1. Ba3LaCuAs4 (space group P21/c): r2SCAN cell volume per atom 31.8 Å^3/atom
2. trigonal ZrLaO₂ (space group P3): r2SCAN (remark: the magnetic order is undecided) highest magnetic moment on any atom 0.07 μB, saturation magnetization 0.02 T, magnitude of the spin polarization at the Fermi level 16 %
3. Na2LiRhH4 (space group Cmcm): the RPA on a reaction (on r2SCAN's orbitals) RPA decomposition energy per H₂ released 1.11 eV per molecule
4. Al2MoTe4 (space group C2/m): r2SCAN+rVV10 ΔH_f -0.36 eV/atom
5. trigonal HfZnN (space group P3m1): r2SCAN crystal density 10.19 g/cc, decomposition energy (negative if stable) 323 meV/atom, E_coh 5.16 eV/atom, D(E_F) 0.19 per eV per atom
6. trigonal Ru₃VGe₂(0001) surface (space group P3̄m1): r2SCAN surface energy σ 1.06 J/m²
7. Ba2NiPdO5 (space group C2/c): r2SCAN+U ΔH_f -1.86 eV/atom
8. orthorhombic VLaP₂ (space group Pcca): r2SCAN+rVV10 highest magnetic moment on any atom 1.09 μB, saturation magnetization 0.05 T, magnitude of the spin polarization at the Fermi level 0.00 %
9. trigonal Mn₂V₃C₄ (space group P3̄m1): r2SCAN crystal density 6.09 g/cc, decomposition energy (negative if stable) 50 meV/atom, E_coh 6.04 eV/atom, D(E_F) 0.47 per eV per atom
10. orthorhombic FeSrO₂ (space group Cmcm): r2SCAN calculated bandgap energy 1.41 eV
11. monoclinic Cd₂Mg₃O₅ (space group P2₁/m): r2SCAN crystal density 5.71 g/cc, decomposition energy (negative if stable) 59 meV/atom, E_coh 4.37 eV/atom
12. trigonal Tc₃La₂O₉ (space group P3̄c1): HSE06 ΔH_f -2.33 eV/atom
13. hexagonal Ta₄TiC₄As (space group P6₃/mmc): r2SCAN net magnetization 0.00 μB per atom
14. Li3Be2(PO4)F4 (space group R3), (10-11) surface: r2SCAN surface energy σ 0.69 J/m²
15. LiFe3Pt2O9 (space group P63/mcm), (0001) surface: r2SCAN+U (remark: may be polar) surface energy σ 1.04 J/m²
16. MgPdW2O8 (space group P42/mmc), (102) surface: r2SCAN surface energy σ 0.49 J/m²
17. cubic Be₄Ba₄Si₁₉ (space group I4̄3m): r2SCAN shear modulus 68 GPa, Young's modulus (Y) 157 GPa
18. orthorhombic Sr₅P₂O₂ (space group Pbcm): r2SCAN crystal density 3.78 g/cc, decomposition energy (negative if stable) 36 meV/atom, E_coh 4.39 eV/atom
19. monoclinic PtCaBaAs₂ (space group P2₁): r2SCAN ΔH_f -1.14 eV/atom
20. tetragonal Nb₂HfO₇ (space group I4mm): r2SCAN+rVV10 net magnetization 0.00 μB per atom
21. monoclinic V₂ZrO₅ (space group Cc): r2SCAN+U energy gain of the most stable altermagnetic configuration over the lowest non-altermagnetic one -12.1 meV per magnetic atom
22. Cu2Al2O5 (space group R-3m): r2SCAN cell volume per atom 10.1 Å^3/atom
23. FeCo (space group P63/mmc): r2SCAN crystal density 8.25 g/cc, decomposition energy (negative if stable) 271 meV/atom, E_coh 4.64 eV/atom, D(E_F) 0.41 per eV per atom; vs lab value: FeCo (phase not stated): density = 8031 kg/m³
24. rhombohedral SrSb₂B₂O₇ (space group R32): diffusion Monte Carlo on cohesion (with LDA's fixed nodes) E_coh (DMC) 5.46 eV/atom